{"compound": "CuAl3In2Se8", "space_group": "P-4, tetragonal", "method": "HLE16", "onset energy of strong light absorption (abs. coeff. 10/μm) [eV]": 2.988, "R at 589 nm [%]": 20.02, "index of refraction at 589 nm": 2.609, "absorption index k at 589 nm": 0.153, "index of refraction at 193 nm": 2.416, "absorption index k at 193 nm": 1.431}
{"compound": "Cu2ScInS4", "space_group": "P222_1, orthorhombic", "method": "optPBE-vdW", "remark": "doubtful: it includes the strain energy of another functional's geometry", "formation energy per atom [eV/atom]": -0.94}
{"compound": "Nb2Ni2In", "space_group": "P4/mbm", "method": "MACE-MPA-0 (machine-learned potential)", "formation energy per atom [eV/atom]": -0.18}
{"compound": "Ta3W", "space_group": "Immm, orthorhombic", "system": "strained +1.8% in shear between [100] and [010]", "method": "PET-MAD-S 1.6 (machine-learned potential)", "energy relative to the unstrained structure [meV atom⁻¹]": 0.934, "τ_shear [GPa]": 0.999}
{"compound": "La2Sc3LuO9", "space_group": "P3m1, trigonal", "method": "r2SCAN meta-GGA", "reciprocal of the direction-averaged inverse hole effective mass [m_0]": 7.408}
{"compound": "TiNi5", "space_group": "Cmmm, orthorhombic", "method": "r2SCAN meta-GGA", "formation energy per atom [eV/atom]": -0.26}
{"compound": "ZrNiSn", "space_group": "Cmcm, orthorhombic", "method": "SCAN+rVV10", "near-Fermi-level density of states (DOS, window half-width ≈ 0.2 eV) [states/eV per atom]": 0.703}
{"compound": "Sc8TeS3", "space_group": "I4mm, tetragonal", "method": "GGA-PBEsol", "near-Fermi-level density of states (DOS, window half-width ≈ 0.4 eV) [states/eV per atom]": 0.885}
{"compound": "C3H5N9", "space_group": "P-1, triclinic", "method": "GW (G0W0 from HSE06)", "calculated E_gap [eV]": 6.74}
{"compound": "VCu5", "space_group": "Cmmm", "method": "r2SCAN meta-GGA", "formation energy per atom [eV/atom]": 0.11}
{"compound": "Hg2Ge2SeS", "space_group": "Fmm2, orthorhombic", "method": "PET-OMat-S (machine-learned potential)", "remark": "doubtful: it relaxed to a cell whose proportions differ from the given one's by over 8%", "maximum zone-centre vibrational frequency of the computational cell [cm-1]": 297.9, "energy relative to the Pmm2 ordering [meV atom⁻¹]": -4.791}
{"compound": "CoAg3C6N6", "space_group": "P-31m, trigonal", "method": "PBEsol+DMFT", "maximum dynamically screened moment of a d shell in the paramagnetic state [μB]": 0.000, "largest unscreened (instantaneous) d-shell local moment [μB]": 1.262}
{"compound": "NiIrPt", "space_group": "Imma", "system": "at 4.5 GPa", "method": "HSE06 hybrid DFT", "calculated E_gap [eV]": 0.00}
{"compound": "ScHfGa4", "space_group": "F-43m, cubic", "method": "GGA-PBEsol", "remark": "without LO-TO splitting", "top zone-centre optical mode [cm-1]": 310}
{"compound": "V3Se2Te4", "space_group": "P3m1", "system": "on the lattice of Mo3Se2Te4", "method": "r2SCAN+D3(BJ)", "near-Fermi-level density of states (DOS, window half-width ≈ 0.2 eV) [states/eV per atom]": 0.185, "near-E_F spin polarization [%]": -1.85, "largest local magnetic moment (spin contribution) [μB]": 1.245}
{"compound": "Sc3HfCo4", "space_group": "Pmmm, orthorhombic", "system": "ε_biax = +0.75% in the (001) plane", "method": "PBEsol+DMFT", "maximum dynamically screened moment of a d shell in the paramagnetic state [μB]": 0.287, "largest unscreened (instantaneous) d-shell local moment [μB]": 1.429, "quasi-particle mass in units of the bare band mass": 1.517}
{"compound": "RuBi2O6", "space_group": "C2/m, monoclinic", "system": "ε_biax = -0.8% in the (100) plane", "method": "GGA-PBEsol", "volume [Å^3/atom]": 13.0}
{"compound": "Os2Fe4GaSn", "space_group": "Amm2", "method": "MACE-MPA-0 (machine-learned potential)", "formation energy per atom [eV/atom]": 0.16}
{"compound": "Ti2MoAl3", "space_group": "Cmmm, orthorhombic", "method": "mBEEF", "formation energy per atom [eV/atom]": -0.38}
{"compound": "Ca2AlGaN2", "space_group": "I-4m2, tetragonal", "method": "r2SCAN meta-GGA", "formation energy per atom [eV/atom]": -0.92}
{"compound": "In2SnS5", "space_group": "P1, triclinic", "method": "GGA-PBEsol", "formation energy per atom [eV/atom]": -0.41}
{"compound": "HfGeSi2O8", "space_group": "P3", "method": "r2SCAN+rVV10", "calculated E_gap [eV]": 5.11}
{"compound": "CsRbAg2Br6", "space_group": "P4/mmm", "system": "P4/mmm order with 33% unlike pairs", "method": "TM", "near-Fermi-level density of states (DOS, window half-width ≈ 0.4 eV) [states/eV per atom]": 0.256}
{"compound": "Sc4In3N7", "space_group": "I4/mmm, tetragonal", "system": "I4/mmm ordered phase, 57% dissimilar pairs", "method": "GGA-PBEsol", "electron band mass [m_0]": 0.29}